First-principles data

Compound  System  Functional  Remark  Vertical transition level relative to the valence band maximum of Si₀.₅Ge₀.₅, q = 0 → -1 [eV]  Lattice relaxation energy following the vertical 0 → -1 transition [eV]  Vertical transition level relative to the valence band maximum of Si₀.₅Ge₀.₅, q = -1 → 0 [eV]  Lattice relaxation energy following the vertical -1 → 0 transition [eV]  Configuration coordinate displacement ΔQ for the 0/-1 transition [amu^½ Å]
near-interface V_Ge for HfO₂/SiO₂ on Si₀.₅Ge₀.₅(001) with the in-plane lattice constant of Si  1.7 Å into the Si0.5Ge0.5 from interface 1, the upper (001) face of Si0.5Ge0.5 against SiO2, at a site bonded to 4 Si  HSE06  one site in one model; includes a wider rearrangement of the stack; this method missed its lab check  0.43  0.19  0.04  0.20  2.6